Q: What does r2SCAN+rVV10 give for a free-standing HfO2 slab (parent phase: polar orthorhombic Pca21, orientation: (101), cation layers: 8) (polar axis [001], HF-covered surfaces (1 HF/36 Å² each)) (remark: the same calculation in HSE06 missed its lab check; sensitive to the arrangement of H; the k-mesh can miss a band edge)?
A: The IE from the bulk valence band edge (P⁺ face) is 6.60 eV and the ionization energy from the bulk VBM at the negative polar surface is 9.21 eV.

Task: estimate the r2SCAN+rVV10 result for a free-standing ZrO2 slab (parent phase: polar orthorhombic Pca21, orientation: (110), cation layers: 10) (polar c axis, bare surfaces) (remark: not checked against measurements; the k-mesh can miss a band edge).
Answer: ionization energy averaged over both surfaces 5.82 eV, electron affinity E_vac − E_C (avg. of both sides) 1.84 eV and calculated bandgap energy (counting any surface states) 4.0 eV

Q: What does one-shot HSE06 on r2SCAN+rVV10 orbitals and geometries give for an unsupported 8-cation-layer Hf0.5Zr0.5O2 (100) slab cleaved from the tetragonal P42/nmc phase (Miller indices referred to a 3.6 × 3.6 × 5.2 Å cell, alternating Hf and Zr planes, 4 H2O adsorbed per 37 Å² cell on each surface) (remark: this method missed its lab check; some molecules are loosely bound and turn easily; sensitive to the arrangement of H; the k-mesh can miss a band edge)?
A: The ionisation energy from the bulk band edge (mean of both faces) is 8.07 eV.

Q: What does r2SCAN+rVV10 give for a freestanding (001) film of orthorhombic TiO2 (brookite, space group Pbca) with a thickness of 6 cation layers (Miller indices referred to a 9.2 × 5.4 × 5.1 Å cell, clean surface) (remark: not checked against measurements; the k-mesh can miss a band edge)?
A: The ionization energy averaged over both surfaces is 7.53 eV, the electron affinity E_vac − E_C (avg. of both sides) is 4.73 eV and the calculated bandgap energy (counting any surface states) is 2.8 eV.